Computed values

crystal; case; functional; remark; result
low-density a-InGaZnO4 (ρ = 5.24 g/cm³); "O atom (of a hydroxyl; neighbours Ga at 1.96 Å (which has 4 O), Zn at 2.04 Å (5 O), In at 2.52 Å (6 O); H at 0.984 Å; 0.98 Å from the defect) at interstitial H (charge +1; as a hydroxyl; nearest metals Ga at 2.4 Å, Zn at 2.5 Å, In at 2.9 Å, Zn at 2.9 Å and Zn at 3.0 Å), spectrum broadened by 1 eV, photon energies calibrated using the experimental ZnO peak"; r2SCAN with a full core hole; "such values missed their lab check; a learned potential made the glass; includes a lasting rearrangement of the glass"; "O K-edge absorption onset at a cross section of 0.25 Mb 533.93 eV; intensity-weighted mean energy of the O K-edge absorption (528–548 eV) 539.31 eV; photon energy hν of the single maximum in the O K-edge photoabsorption cross-section 537.2 eV"
amorphous In-Zn-O with In:Zn = 2:1; O atom (neighbours In at 2.13 Å (which has 5 O), In at 2.16 Å (6 O), In at 2.18 Å (6 O)), quenched, defect-free, sample ID 3, 1 eV broadening applied, energy calibrant: measured ZnO peak; r2SCAN with half a core hole; "such values missed their lab check; a learned potential made the glass"; "O K-edge absorption onset at a cross section of 0.25 Mb 530.97 eV; intensity-weighted mean energy of the O K-edge absorption (528–548 eV) 537.98 eV; position of the 1st of 3 absorption peaks at the O K edge 532.8 eV; O K-edge absorption peak energy (2nd of 3 peaks) 536.3 eV; energy of the 3rd of 3 absorption maxima at the oxygen K edge 538.1 eV"